Computed values

With r2SCAN+rVV10, we obtain for WSe3 [P2] a net moment of 0.0 μB/atom.
With r2SCAN+rVV10, we obtain for Ag4Se [P-1] a net moment of 0.0 μB/atom.
With r2SCAN+rVV10, we obtain for Sn2PO4F [P4/nmm] a net moment of 0.0 μB/atom.
Calculations on Ag2Pd [P-3m1] with r2SCAN yield a net moment of 0.0 μB/atom.